{"compound": "(101) surface of α-cristobalite SiO2 at a coverage of 4.9 NH2 nm⁻²", "system": "reaction N-H* + HfCl4 → N-HfCl3* + HCl, 1.63 nm² of surface per supercell", "method": "r2SCAN+rVV10", "remark": "the slab has a lower form; the surface is metastable, as it has a lower form", "length of the new Hf-N bond in the product [Å]": 2.06}
{"compound": "β-Si3N4(0001) substrate with reactive-site densities of 6.0 NH2/nm² and 6.0 NH/nm²", "system": "reaction N-Hf(NH2)(NEtMe)2* + NH3 → N-Hf(NH2)2(NEtMe)* + HNEtMe (co-reactant's ligand exchange; following N-H* + Hf(NEtMe)4 → N-Hf(NEtMe)3* + HNEtMe and then N-Hf(NEtMe)3* + NH3 → N-Hf(NH2)(NEtMe)2* + HNEtMe; the grafted Hf is bonded to one NH and one NH2 of the surface), slab model with a 1.50 nm² lateral cell", "method": "r2SCAN+rVV10", "length of the new Hf-N bond in the product [Å]": 2.05}
{"compound": "amorphous HfO2 with 6.7×10¹⁴ OH/cm²", "system": "reaction OH* + SiMe3(NHSiMe3) → hmds* + H2O (SiMe3(NHSiMe3) = hexamethyldisilazane), 1.19 nm² of surface per supercell", "method": "r2SCAN+rVV10", "remark": "one patch of a glass that a learned potential made", "length of the new Hf-N bond in the product [Å]": 2.11}
{"compound": "GaN(10-10) with full NH2 coverage of the surface Ga sites and full H coverage of the surface N sites (one per site)", "system": "reaction N-H* + Hf(NMe2)4 → N-Hf(NMe2)3* + HNMe2 (first ligand exchange), slab model with a 0.99 nm² lateral cell", "method": "r2SCAN+rVV10", "length of the new Hf-N bond in the product [Å]": 2.08}